{"formula": "SrPdZnAsSb", "sg": "P4/nmm, No. 129", "xc": "PBEsol+DMFT", "highest long-lived on-site d-electron moment in the paramagnetic (PM) phase [μB]": 0.020, "maximum instantaneous local moment of a d shell [μB]": 0.635, "ratio of the quasiparticle effective mass to the band mass": 1.011}
{"formula": "Sr₂VGeO₆", "sg": "Fm3̄m, No. 225", "case": "shear strain of +1.5% between the [001] and [110] directions", "xc": "PBEsol+DMFT", "highest long-lived on-site d-electron moment in the paramagnetic (PM) phase [μB]": 0.982, "maximum instantaneous local moment of a d shell [μB]": 1.536}
{"formula": "CoAu₆Al", "sg": "P4/mmm, No. 123", "xc": "PBEsol+DMFT", "remark": "not the ground state", "highest long-lived on-site d-electron moment in the paramagnetic (PM) phase [μB]": 1.884, "maximum instantaneous local moment of a d shell [μB]": 1.964}
{"formula": "TiCr₃C₂N₂", "sg": "C2/m, No. 12", "case": "constrained to the HfCr₃C₂N₂ lattice", "xc": "PBEsol+DMFT", "highest long-lived on-site d-electron moment in the paramagnetic (PM) phase [μB]": 0.530, "maximum instantaneous local moment of a d shell [μB]": 1.990, "ratio of the quasiparticle effective mass to the band mass": 1.595}